an isolated pair of neutral Co and Sn atoms (lowest electronic state found, spin-unrestricted) was studied in scalar-relativistic Hartree-Fock (remark: unlike r2SCAN's), where its number of unpaired electrons (n<sub>α</sub> − n<sub>β</sub>) at r = 0.6 Å equals 3, its number of unpaired electrons (n<sub>α</sub> − n<sub>β</sub>) at r = 1.2 Å equals 3, its number of unpaired electrons (n<sub>α</sub> − n<sub>β</sub>) at r = 1.3 Å equals 5, its number of unpaired electrons (n<sub>α</sub> − n<sub>β</sub>) at r = 1.4 Å equals 5, its number of unpaired electrons (n<sub>α</sub> − n<sub>β</sub>) at r = 1.5 Å equals 5 and its number of unpaired electrons (n<sub>α</sub> − n<sub>β</sub>) at r = 1.6 Å equals 5. a pair of neutral Ba and Lu atoms in vacuum (lowest electronic state found, unrestricted calculation) was studied in scalar-relativistic r2SCAN (remark: spin-contaminated, so the true ground state's may differ), where its number of unpaired electrons (n<sub>α</sub> − n<sub>β</sub>) at r = 0.5 Å equals 1 and its number of unpaired electrons (n<sub>α</sub> − n<sub>β</sub>) at r = 0.6 Å equals 1. Within scalar-relativistic Hartree-Fock, a pair of neutral Ne and Cd atoms in vacuum (lowest electronic state found, unrestricted calculation) (remark: unlike r2SCAN's) is found to have a number of unpaired electrons (n<sub>α</sub> − n<sub>β</sub>) at r = 1.1 Å of 2. Within scalar-relativistic LDA, an isolated pair of neutral Na and Rh atoms (lowest electronic state found, spin-unrestricted) (remark: unlike r2SCAN's) is found to have a number of unpaired electrons (n<sub>α</sub> − n<sub>β</sub>) at r = 0.2 Å of 0.00 and a number of unpaired electrons (n<sub>α</sub> − n<sub>β</sub>) at r = 0.25 Å of 0.00. Within scalar-relativistic r2SCAN, an isolated pair of neutral Ne and Ca atoms (lowest electronic state found, spin-unrestricted) is found to have a number of unpaired electrons (n<sub>α</sub> − n<sub>β</sub>) at r = 1 Å of 0.00, a number of unpaired electrons (n<sub>α</sub> − n<sub>β</sub>) at r = 1.1 Å of 0.00, a number of unpaired electrons (n<sub>α</sub> − n<sub>β</sub>) at r = 1.2 Å of 0.00, a number of unpaired electrons (n<sub>α</sub> − n<sub>β</sub>) at r = 1.3 Å of 0.00, a number of unpaired electrons (n<sub>α</sub> − n<sub>β</sub>) at r = 1.4 Å of 0.00 and a number of unpaired electrons (n<sub>α</sub> − n<sub>β</sub>) at r = 1.5 Å of 0.00. Within scalar-relativistic r2SCAN, a pair of neutral S and Nb atoms in vacuum (lowest electronic state found, unrestricted calculation) is found to have a number of unpaired electrons (n<sub>α</sub> − n<sub>β</sub>) at r = 0.2 Å of 1, a number of unpaired electrons (n<sub>α</sub> − n<sub>β</sub>) at r = 0.25 Å of 3, a number of unpaired electrons (n<sub>α</sub> − n<sub>β</sub>) at r = 0.3 Å of 3, a number of unpaired electrons (n<sub>α</sub> − n<sub>β</sub>) at r = 0.35 Å of 3, a number of unpaired electrons (n<sub>α</sub> − n<sub>β</sub>) at r = 0.4 Å of 1 and a number of unpaired electrons (n<sub>α</sub> − n<sub>β</sub>) at r = 0.45 Å of 1. a pair of neutral N and Ne atoms in vacuum (lowest electronic state found, unrestricted calculation) was studied in scalar-relativistic LDA (remark: unlike r2SCAN's), where its number of unpaired electrons (n<sub>α</sub> − n<sub>β</sub>) at r = 1.5 Å equals 1. an isolated pair of neutral Mg and Ni atoms (lowest electronic state found, spin-unrestricted) was studied in scalar-relativistic Hartree-Fock (remark: unlike r2SCAN's), where its number of unpaired electrons (n<sub>α</sub> − n<sub>β</sub>) at r = 1.6 Å equals 2.